Computed values

Crystal; Case; Method; Remark; Energy relative to the polar o-phase (Pca2_1) [meV per formula unit]
monoclinic (P21/c) Hf0.5Zr0.5O2 with B on 12.5% of the cation sites and compensating vacancies on 3.12% of the O sites; stress-free, one quasi-random Hf14Zr14B4O62 cell; r2SCAN+rVV10; not checked against measurements; -53.6
HfO2 (Pbcn, SG 60) with tin at 12.5% of cation sites; no applied stress, one SQS realization with cell contents Hf28Sn4O64; DFT (LDA); not checked against measurements; 75.9
titanium-doped Hf0.5Zr0.5O2, antipolar orthorhombic phase (Pbca), dopant concentration 18.8% of cation sites; no applied stress, one SQS realization with cell contents Hf13Zr13Ti6O64; HSE06 on r2SCAN+rVV10 geometries; not checked against measurements; 6.9
Ga-doped, O-deficient tetragonal Hf0.5Zr0.5O2 (P42/nmc) with Ga on 6.25% of cation sites and compensating vacancies on 1.56% of O sites; no applied stress, one SQS realization with cell contents Hf15Zr15Ga2O63; HSE06 on r2SCAN+rVV10 geometries; the same calculation in r2SCAN+rVV10 missed its lab check; 15.9
non-polar orthorhombic (Pbcn) HfO2 with Sc on 6.25% of the cation sites, compensating vacancies on 1.56% of the O sites and uncompensated vacancies on 3.12% of the O sites; no applied stress, one SQS realization with cell contents Hf30Sc2O61; r2SCAN+rVV10; not checked against measurements; 96.2
antipolar orthorhombic (Pbca) Hf0.5Zr0.5O2 with Y on 12.5% of the cation sites, Ti on 6.25% of the cation sites and compensating vacancies on 3.12% of the O sites; stress-free, one quasi-random Hf13Zr13Y4Ti2O62 cell; DFT (LDA); not checked against measurements; -2.5
antipolar orthorhombic (Pbca) ZrO2 with Gd on 6.25% of the cation sites and Nb on 6.25% of the cation sites; stress-free, one quasi-random Zr28Gd2Nb2O64 cell; DFT (LDA); not checked against measurements; -12.8
Er-doped, O-deficient tetragonal HfO2 (P42/nmc) with Er on 18.8% of cation sites and compensating vacancies on 4.69% of O sites; no applied stress, one SQS realization with cell contents Hf26Er6O61; r2SCAN+rVV10; "this method missed its lab check; the polar phase is strongly distorted; the tetragonal cell is distorted, and is tetragonal only on average; nearer to cubic than to tetragonal"; -49.9
monoclinic (P21/c) Hf0.5Zr0.5O2 with Y on 6.25% of the cation sites, Ga on 6.25% of the cation sites and compensating vacancies on 3.12% of the O sites; stress-free, one quasi-random Hf14Zr14Y2Ga2O62 cell; r2SCAN+rVV10; not checked against measurements; -21.9
B-doped, O-deficient tetragonal ZrO2 (P42/nmc) with B on 6.25% of cation sites and compensating vacancies on 1.56% of O sites; no applied stress, one SQS realization with cell contents Zr30B2O63; HSE06 on r2SCAN+rVV10 geometries; "the same calculation in r2SCAN+rVV10 missed its lab check; the tetragonal cell is distorted, and is tetragonal only on average"; -23.9
cerium-doped Hf0.25Zr0.75O2, antipolar orthorhombic phase (Pbca), dopant concentration 3.12% of cation sites; no applied stress, one SQS realization with cell contents Zr24Hf7CeO64; HSE06 on r2SCAN+rVV10 geometries; not checked against measurements; -7.5
monoclinic (P21/c) ZrO2 with Sr on 3.12% of the cation sites and compensating vacancies on 1.56% of the O sites; stress-free, one quasi-random Zr31SrO63 cell; DFT-PBEsol; not checked against measurements; -40.0
antipolar orthorhombic (Pbca) Hf0.5Zr0.5O2 with Lu on 12.5% of the cation sites and compensating vacancies on 3.12% of the O sites; stress-free, one quasi-random Hf14Zr14Lu4O62 cell; DFT (LDA); not checked against measurements; -1.7
HfO2:In (12.5 cat%) in the monoclinic P21/c phase with compensating V_O on 3.12% of sites; no applied stress, one SQS realization with cell contents Hf28In4O62; DFT-PBEsol; not checked against measurements; -52.0
ZrO2:Cd (3.12 cat%) in the monoclinic P21/c phase with compensating V_O on 1.56% of sites; no applied stress, one SQS realization with cell contents Zr31CdO63; DFT (LDA); not checked against measurements; -37.5
ZrO2 (Pbcn, SG 60) with tin at 18.8% of cation sites; no applied stress, one SQS realization with cell contents Zr26Sn6O64; r2SCAN+rVV10; not checked against measurements; 31.8
La,Ge-codoped m-Hf0.5Zr0.5O2 (P21/c), 6.25% La and 3.12% Ge per cation site, compensating V_O on 1.56% of O sites; no applied stress, one SQS realization with cell contents Zr15Hf14La2GeO63; DFT-r2SCAN; not checked against measurements; -29.0
iron-doped Hf0.5Zr0.5O2, antipolar orthorhombic phase (Pbca), 12.5% of cation sites doped, 3.12% of oxygen sites vacant as compensation; no applied stress, one SQS realization with cell contents Hf14Zr14Fe4O62; DFT-r2SCAN; not checked against measurements; 4.4
non-polar orthorhombic (Pbcn) HfO2 with N on 3.12% of the anion sites and compensating vacancies on 1.56% of the O sites; fully relaxed Hf32O61N2 supercell; DFT-PBEsol; not checked against measurements; 90.6
monoclinic (P21/c) HfO2 with V on 6.25% of cation sites and N on 3.12% of anion sites; no applied stress, one SQS realization with cell contents Hf30V2O62N2; DFT-PBEsol; not checked against measurements; -65.9
Lu-Nb co-doped m-Hf0.5Zr0.5O2 (P21/c), 12.5 cat% Lu and 12.5 cat% Nb; no applied stress, one SQS realization with cell contents Hf12Zr12Lu4Nb4O64; DFT-PBEsol; not checked against measurements; -45.3
Gd,Sc-codoped m-ZrO2 (P21/c), 3.12% Gd and 3.12% Sc per cation site, compensating V_O on 1.56% of O sites; no applied stress, one SQS realization with cell contents Zr30GdScO63; DFT-PBEsol; not checked against measurements; -46.8
Pbca Hf0.5Zr0.5O2 doped with 6.25% Ge on the cation sublattice plus 1.56% uncompensated vacancies on the O sublattice; no applied stress, one SQS realization with cell contents Hf15Zr15Ge2O63; DFT-r2SCAN; not checked against measurements; -4.1
monoclinic (P21/c) ZrO2 with La on 6.25% of the cation sites and compensating vacancies on 1.56% of the O sites, with the dopants filling adjacent cation planes in turn, normal to the polar phase's c axis; stress-free, Zr30La2O63 cell; DFT-PBEsol; not checked against measurements; -24.7